Computed values

Y on Ti's site in tetragonal BaTiO3 (P4mm) was studied in DD-RSH-CAM (remark: the perfect host is probably unstable at 0 K; this method missed its lab check on levels), where its photoluminescence linewidth at 300 K for recombination of a conduction-band electron with the defect in charge state 0 equals 0.63 eV.
Within DD-RSH-CAM, an Er atom occupying an Al lattice site (ErAl) in monoclinic ordered In<sub>0.125</sub>Al<sub>0.875</sub>N (Cm) (ordered compound, not a random alloy, Wyckoff site 2a, 4 × N at d<sub>avg</sub> = 1.91 Å) is found to have a photoluminescence linewidth at 300 K for recombination of a conduction-band electron with the defect in charge state +1 of 0.53 eV.
Within HSE06, Cr on B's site in cubic BAs (F-43m) (remark: this method missed its lab check on levels) is found to have a free-to-bound emission linewidth at 300 K (hole capture in charge state -1) of 0.20 eV.
Within DD-RSH-CAM, a Ce atom occupying a Zr lattice site (CeZr) in t-ZrO<sub>2</sub> (remark: not checked against measurements) is found to have a free-to-bound emission linewidth at 300 K (hole capture in charge state -1) of 0.72 eV.